Simulation summary

formula; symmetry; case; method; result
LaCu3; R-3m, rhombohedral; same cell size and shape as SrCu3; r2SCAN meta-GGA; "nearest-neighbor distance averaged over all atoms 2.612 angstrom; average of the 14 shortest interatomic distances from the La site 3.352 angstrom"
LuCoIrGe2; I-4m2; +1.5% biaxial strain in the (001) plane, other dimensions held; r2SCAN meta-GGA; "nearest-neighbor distance averaged over all atoms 2.549 angstrom; minimum first-shell coordination distance d_min of Co 2.405 angstrom; longest Co–neighbour distance in the first coordination sphere 2.405 angstrom"
Zr3Ga; Pm-3n, cubic; same cell size and shape as Ti3Ga; r2SCAN meta-GGA; "nearest-neighbor distance averaged over all atoms 2.603 angstrom; average of the 14 shortest interatomic distances from the Zr site 2.939 angstrom"
CoAsTe; Pmn21; on the lattice of IrAsTe; r2SCAN meta-GGA; "nearest-neighbor distance averaged over all atoms 2.521 angstrom; average of the 6 shortest interatomic distances from the Co site 2.562 angstrom"
Si7C; Pm, monoclinic; same cell size and shape as Ge7C; r2SCAN meta-GGA; "nearest-neighbor distance averaged over all atoms 2.222 angstrom; avg. 1NN shell distance (Si site) 2.356 angstrom"
In5AlP4As2; P3m1, trigonal; same cell size and shape as Ga5AlP4As2; r2SCAN meta-GGA; "nearest-neighbor distance averaged over all atoms 2.298 angstrom; average of the 4 shortest interatomic distances from the In site 2.470 angstrom"
Ba2AlTaO6; Fm-3m; on the lattice of Sr2AlTaO6; r2SCAN meta-GGA; "nearest-neighbor distance averaged over all atoms 2.089 angstrom; average of the 12 shortest interatomic distances from the Ba site 2.753 angstrom"
CdHfF6; Fm-3m, cubic; same cell size and shape as ZnHfF6; HSE06 hybrid DFT; "nearest-neighbor distance averaged over all atoms 1.952 angstrom; average of the 6 shortest interatomic distances from the Cd site 2.093 angstrom"
ZrMoSi6; P4/mmm, tetragonal; same cell size and shape as ZrMoAl6; r2SCAN meta-GGA; "nearest-neighbor distance averaged over all atoms 2.727 angstrom; average of the 12 shortest interatomic distances from the Si site 2.838 angstrom"
β-cristobalite silicon dioxide; I-42d, tetragonal; shear strain of +3% between the [110] and [001] directions; HSE06 hybrid DFT; "nearest-neighbor distance averaged over all atoms 1.609 angstrom; minimum first-shell coordination distance d_min of Si 1.609 angstrom; longest Si–neighbour distance in the first coordination sphere 1.610 angstrom"
Ta4Nb5; P-3m1, trigonal; same cell size and shape as Ta4W5; r2SCAN meta-GGA; "nearest-neighbor distance averaged over all atoms 2.769 angstrom; avg. 1NN shell distance (Nb site) 2.888 angstrom"
PtGaGe; F-43m; on the lattice of CoGaGe; r2SCAN meta-GGA; "nearest-neighbor distance averaged over all atoms 2.418 angstrom; average of the 8 shortest interatomic distances from the Pt site 2.418 angstrom"